## Co<sub>2</sub>Ni<sub>3</sub>Si<sub>10</sub> [Immm, orthorhombic]
MACE-MPA-0 (machine-learned potential) results
shear modulus (Hill average): 61.83 GPa
Young's modulus (Hill average): 166.7 GPa
Poisson's ratio (Hill average): 0.348
longitudinal speed of sound in a polycrystal: 7.425 km/s
transverse speed of sound in a polycrystal: 3.584 km/s
elastic Debye temperature: 507.2 K